{"formula": "tetragonal Al₂CuPt₂", "sg": "P4/mbm", "case": "neutral vacancy on the Cu sublattice, supercell size: 30 atoms", "xc": "OFR2", "density of states within about 0.4 eV of the Fermi level [states/eV per atom]": 0.245}
{"formula": "rhombohedral Sn₄GeSi₃", "sg": "R3m", "xc": "HSE06", "remark": "doubtful: the average over energy may be far from the value at the Fermi level itself, and can even change the other way", "density of states within about 0.4 eV of the Fermi level [states/eV per atom]": 0.145}